First-principles data

interstitial O near the interface of amorphous Al2O3 on amorphous InGaZn4O7, 0.3 Å into the amorphous Al2O3 from interface 2, bonded to 1 Al + 1 O at charge 0, bonded to 2 Al + 1 Ga at charge -2 / TASK (remark: one site in one model; shallow levels aren't counted) / stable charge state at the VBM of amorphous InGaZn4O7 0.00 e / stable charge state at the CBM of amorphous InGaZn4O7 -2 e
an O vacancy with added N near the interface of amorphous HfO2 on amorphous InGaZn4O7, 2.7 Å into the amorphous InGaZn4O7 from interface 1 / HISS (remark: one site in one model; shallow levels aren't counted; includes a wider rearrangement of the stack) / stable charge state at the VBM of amorphous InGaZn4O7 3 e / stable charge state at the CBM of amorphous InGaZn4O7 -1 e